Simulation summary

HSE06 on r²SCAN geometries run on non-crystalline Ga-Zn oxide of metal composition Ga:Zn = 1:5, O atom (bonded to 4 Zn; 3.09 Å from the defect) at an O vacancy (charge 0; the missing O was bonded to 4 Zn; nearest metals Zn at 1.6 Å, Zn at 1.7 Å, Zn at 1.7 Å, Zn at 2.0 Å and Zn at 3.1 Å) (remark: such values missed their lab check; a learned potential made the glass) finished: ¹⁷O C_Q = 1.74 MHz
LAK on r²SCAN geometries run on non-crystalline In-Ga oxide of metal composition In:Ga = 2:1, O atom (bonded to 2 In and 1 Ga; 2.71 Å from the defect) at an O vacancy holding one H (charge -1; as H on metal; the missing O was bonded to 4 In; nearest metals In at 2.1 Å, In at 2.2 Å, In at 2.3 Å, In at 2.4 Å and Ga at 2.7 Å) (remark: such values missed their lab check; a learned potential made the glass; it may ionize in a larger cell; metals trap two of the electrons, and in HSE06 such forms are almost never as stable as charge +1) finished: ¹⁷O C_Q = 5.37 MHz
DFT (r2SCAN) run on trigonal Ni2Al3 (space group P-3m1, trigonal), substitutional Sc on the Ni site (remark: not checked against measurements; may not be converged with the cell's size) finished: Sc impurity formation energy, referenced to bulk Sc and bulk Ni = 3.46 eV
ωB97M-V//ωB97X-D3(BJ) run on gaseous Co(SiClF2)(tmeda)Cl, tmeda: tetramethylethylenediamine finished: 2S + 1 of the lowest-energy spin state = 4
PBE0-D3(BJ)//ωB97X-D3(BJ) run on gas-phase dissociative ionization e⁻ + Cr(CO)4(PMe3) → Cr(CO)3(PMe3)⁺ + CO + 2 e⁻ (remark: not checked against measurements; a ground state's spin is unsure) finished: thermochemical onset at 0 K = 7.80 eV
PBEsol ΔSCF on HSE06 geometries run on Al2O3 on (001)-oriented Si, Al atom (bonded to 3 O at 1.81 to 1.96 Å and 1 Al at 2.66 Å; 1.3 Å from the defect's centre; 4.6 Å into the amorphous Al2O3 from the interface) at an O vacancy (charge 0; 3.8 Å into the amorphous Al2O3 from the interface) in a stack (remark: atoms' shifts narrowly missed their lab check; one small model of the interface; includes a wider rearrangement of the stack; the frozen core made Al's shifts 12% off in test molecules) finished: Al 2p BE shift vs. the same atom without the defect = -0.52 eV, Al 2p core-level shift in the initial-state approximation, with respect to the same atom in the absence of the defect = 0.06 eV, final-state relaxation contribution to the Al 2p BE shift vs. the same atom with no defect = -0.58 eV
DFT (r2SCAN) run on a perfect crystal of fcc Ag, pulled normal to (111) at 0 K with the lateral lattice held and no shear, in its smallest cell, which allows no slip (remark: not checked against measurements) finished: highest normal stress reached in ideal tensile deformation = 13.0 GPa
DFT (r2SCAN) run on β-gallium oxide (space group C2/m, monoclinic), substitutional Mo on the Ga site, Ga site, CN = 6 (O), d_avg = 2.00 Å, M = 2 μB (q = +1), 3 μB (q = 0) finished: mass-weighted displacement ΔQ between charge states +1 and 0 = 1.45 amu^½ Å, maximum atomic displacement between charge states +1 and 0 = 0.11 Å
LAK on r²SCAN geometries run on amorphous indium gallium zinc oxide with an atomic ratio of In:Ga:Zn = 1:2:1, Ga atom (bonded to 4 O; 3.11 Å from the defect) (the lower in coupling of 2 such) at interstitial H (charge -1; as H on metal; nearest metals In at 1.7 Å, Ga at 2.5 Å, Ga at 3.1 Å, Ga at 3.1 Å and In at 3.2 Å) (remark: such values missed their lab check; a learned potential made the glass; usually not the lowest form at this charge) finished: gallium-71 quadrupolar coupling C_Q = 14.0 MHz
ωB97M-V/SMD//B3LYP-D4 run on aqueous cleavage of the Si-O bond of the silicon oxynitride cluster model Si(NH2)(OH)2-OSiH3 by two HF, 1 M pre-complexed etchant, +3 explicit H2O, associative route (remark: this method missed its lab check; probably overstates the barrier, as another protonated group would leave first) finished: in vacuo electronic energy contribution to the free energy of activation at 25 °C = 83.1 kJ/mol, solvation part of ΔG_act (continuum model, T = 25 °C) = -32.9 kJ/mol, zero-point energy contribution to the Gibbs free energy of activation at 25 °C = -8.8 kJ/mol, thermal enthalpy contribution to the Gibbs free energy of activation at 25 °C = 0.7 kJ/mol, activation entropy term −TΔS‡ at 25 °C = -1.1 kJ/mol
DFT (r2SCAN) run on amorphous In-Ga oxide (In:Ga = 1:1), In atom (bonded to 6 O; 3.88 Å from the defect) at an O vacancy (charge 0; the missing O was bonded to 1 In and 2 Ga; nearest metals In at 1.5 Å, Ga at 1.8 Å, Ga at 2.5 Å, Ga at 3.0 Å and Ga at 3.6 Å) (remark: not checked against measurements; a learned potential made the glass; with the core hole its sign may differ) finished: initial-state In 1s core-level binding energy shift relative to the In average in the defect-free film = 0.25 eV, change in the atom's initial-state In 1s binding energy on introducing the defect = 0.27 eV
r²SCAN molecular dynamics run on IGZO, O primary knock-on atom (PKA), layered, Ga/Zn ordering, b < a < c, PKA with 2 Ga and 2 Zn nearest neighbours, 182 atoms at 0 K, fired in the [0.08 1 0.03] direction, 40° from the closest bond, track passing 0.6 Å from the O atom 3.2 Å ahead, one simulation of a 17.2 eV kick (remark: may be off, as a trajectory didn't conserve energy well) finished: E_kin of the PKA at 28.32 fs = 2.13 eV, E_kin of the PKA at 42.61 fs = 0.78 eV, E_kin of the PKA at 64.23 fs = 0.33 eV, E_kin of the PKA at 93.38 fs = 0.43 eV, E_kin of the PKA at 141.9 fs = 0.13 eV, E_kin of the PKA at 207.67 fs = 0.07 eV
r²SCAN on HSE06 geometries run on wurtzite aluminum nitride (space group P63mc, hexagonal), Ge–Zn defect pair (Ge_Al–Zn_Al), charge -1, spin 1/2, about C1 symmetry, nucleus: N with 3 Al at 1.86 to 1.88 Å and 1 Ge at 1.99 Å, 1.99 Å from the atom with the most spin (remark: this charge is never the stable one; in a test radical the isotropic part was over 25% off the all-electron value) finished: isotropic ¹⁴N hfcc = 77.5 MHz, nitrogen-14 anisotropic hyperfine parameter (A∥ − a)/2 = 6.44 MHz
PBEsol + non-self-consistent spin-orbit coupling on rescaled r²SCAN geometries run on orthorhombic palladium monosilicide (space group Pnma, orthorhombic), freestanding 0.69-nm-thick (010)-oriented thin film, 4-atomic-layer film with current flowing along [001] at 300 K (remark: not checked against measurements) finished: ballistic conductance per unit width at E − EF = -0.2 eV = 2.90 G₀/nm, ballistic conductance per unit width at E − EF = -0.1 eV = 3.40 G₀/nm, ballistic conductance per unit width at E − EF = +0.1 eV = 3.29 G₀/nm, ballistic conductance per unit width at E − EF = +0.2 eV = 3.50 G₀/nm
r²SCAN+rVV10 run on Si(OEt)4 adsorbed on bare Ta(110), undissociated, 0.81 molecules/nm² (remark: at best metastable, as a reacted form is lower in r2SCAN+rVV10) finished: shortest adsorbate–surface O–Ta distance = 2.09 Å, largest change in Si-O bond length on adsorption = 0.191 Å, largest change in C-O bond length on adsorption = 0.027 Å, largest change in C-H bond length on adsorption = 0.012 Å
r²SCAN+rVV10//rev-vdW-DF2 run on reaction Ir(CH2CHCHCH2)(Cp)* → Ir(Cp)* + CH2CHCHCH2* on Ir(111) precovered with 5.6 NH per nm², supercell area of 1.61 nm² (remark: the same calculation in rev-vdW-DF2 missed its lab check on clean surfaces' barriers; the layer has a lower arrangement that the search missed; counts from the reactant's rearranged layer; the top may be too high, as its layer is in a higher form than the reactant's; the search may have missed a lower arrangement of the layer; DFT didn't follow the whole path; it binds differently on the clean surface; the clean surface's value is doubtful) finished: coverage-induced shift of the transition-state energy from its clean-surface value, both relative to the gas phase = 2.15 eV
PBEsol (partly with r²SCAN force constants) + T-matrix run on alpha-germanium, substitutional Ta, q = -1, 2 unpaired spins (remark: not checked against measurements; leaves out scattering by the defect's spin or reorientation; from a small supercell, whose images affect the defect strongly; the host's gap nearly or wholly closes in this functional; sensitive to a small gap between the defect's levels) finished: lowest frequency of resonant phonon scattering, identified from phase shifts, sharp or broad = 1.5 THz
LAK on r²SCAN geometries run on amorphous indium gallium zinc oxide with an atomic ratio of In:Ga:Zn = 1:3:6, metal atom (of those within 4 Å) whose 1s level changes most at an O vacancy (charge +2) (remark: such values missed their lab check, which had only other elements; a learned potential made the glass; most sites include a lasting rearrangement of the glass) finished: mean absolute ¹¹⁵In NQCC (C_Q) for 6 sites occupied by In = 242 MHz, smallest ¹¹⁵In NMR quadrupolar coupling magnitude C_Q among 6 sites where the atom in question is indium = 122 MHz, largest absolute ¹¹⁵In quadrupole coupling constant C_Q among 6 sites where the atom is In = 308 MHz, spread (1 s.d.) in the absolute value of the nuclear quadrupole coupling constant C_Q of ¹¹⁵In among 6 sites where the atom is indium = 64 MHz
LC-ωPBE-D3(BJ)/SMD//B3LYP-D4 run on HF2⁻ attack, with NH4⁺ present, on the B-O bond of the BSG cluster B(OH)F-OSi(OH)3 in water, reactants plus 3 explicit H2O, preformed etchant complex conc. 1 M, associative mechanism, alt. to lowest path found (remark: this method missed its lab check) finished: largest free energy barrier at 25 °C measured from the reactants or any preceding minimum = 60.9 kJ/mol
ωB97X-D3(BJ) run on transition state for the gas-phase abstraction reaction Zn(C2H5)2 + O → Zn(C2H4)(C2H5) + OH, triplet pathway finished: length of the breaking C–H bond = 1.36 Å, Mayer bond order of the scissile carbon–hydrogen bond = 0.51, bond-forming O···H distance = 1.16 Å, Mayer bond order of the incipient O···H bond = 0.51
vdW-DF2 run on O3/IrO2(110), clean surface, undissociated, 0.83 molecules/nm² (remark: the thin slab distorts) finished: shortest adsorbate–surface O–Ir distance = 1.97 Å
DFT (r2SCAN) run on Ge vacancy with added 3 H near the interface of pseudomorphic Si0.5Ge0.5 on Si(001), in the Si0.5Ge0.5, 3.5 Å away from interface 1 (remark: one site in one model; one charge is only metastable; the same calculation in HSE06 missed its lab check) finished: trap energy ET − EV for the +1/0 transition, with respect to the Si0.5Ge0.5 valence band = -0.31 eV
optB88-vdW//rev-vdW-DF2 run on SiClI3/MoSi2(110) (tetragonal phase, Mo/Si-terminated) (remark: the same calculation in rev-vdW-DF2 missed its lab check on binding energies) finished: adsorption free energy in the harmonic approximation at 200 °C and 10 Pa = -1.79 eV, adsorption free energy in the harmonic approximation at 300 °C and 10 Pa = -1.52 eV, adsorption free energy in the harmonic approximation at 400 °C and 10 Pa = -1.25 eV
DFT (r2SCAN) run on non-crystalline In-Ga oxide of metal composition In:Ga = 1:5, O atom (bonded to 2 In and 1 Ga; to 1 In and 2 Ga without the defect; 3.42 Å from the defect) at an O vacancy (charge 0; the missing O was bonded to 3 Ga; nearest metals Ga at 1.5 Å, Ga at 1.5 Å, Ga at 3.4 Å, Ga at 3.7 Å and Ga at 3.7 Å) (remark: not checked against measurements; a learned potential made the glass; includes a lasting rearrangement of the glass; with the core hole its sign may differ) finished: initial-state O 1s core-level binding energy shift relative to the O average in the defect-free film = -0.33 eV, change in the atom's initial-state O 1s binding energy on introducing the defect = -0.77 eV